orthorhombic YSe3 (Cmcm) / r2SCAN+D4 / density 5.83 g/cm³ / energy above competing phases 21 meV/atom / states at Fermi level 0.18 per eV per atom
CsCl-type ScRu / r2SCAN, harmonic / lowest optical phonon at Γ (negative if imaginary) by r2SCAN 214 cm⁻¹ / highest phonon at Γ without the LO shift by r2SCAN 214 cm⁻¹ / lowest phonon among the waves that double the cell (negative if imaginary) by r2SCAN 124 cm⁻¹ / most imaginary phonon (negative, or 0 if there is none) by r2SCAN 0 cm⁻¹ / top of the phonon spectrum by r2SCAN 304 cm⁻¹ / mean phonon frequency by r2SCAN 175 cm⁻¹
ScGa(BO3)2 (R-3) / HSE06 / calculated band gap 6.56 eV
tetragonal Ag2ZnSnTe4 (I-42m) / r2SCAN+rVV10 / volume 31.7 Å³ per atom
orthorhombic K2CuAsSe4 (Fddd) / r2SCAN / volume 28.5 Å³ per atom
orthorhombic Sr2La2CoFeO8 (Amm2) / r2SCAN / volume 13.0 Å³ per atom
monoclinic Sc8As4Se3 (C2/m) / r2SCAN / formation energy -1.58 eV per atom
WC-type ZrSe (P-6m2), (10-10) surface, slab: large / RPBE / adsorption energy of H by RPBE -1.17 eV
orthorhombic Zn2NI(011) surface (Pnma) / r2SCAN+rVV10 / semilocal electron affinity 4.33 eV / semilocal ionisation energy 6.67 eV
orthorhombic RuSi2 (Cmce) / r2SCAN / electronic permittivity by r2SCAN 17.88
alpha-AlF3 / r2SCAN / shear modulus 69 GPa / Young's modulus 139 GPa
L21 Co2FeGe(110) surface, slab: large / RPBE / adsorption energy of H by RPBE -0.557 eV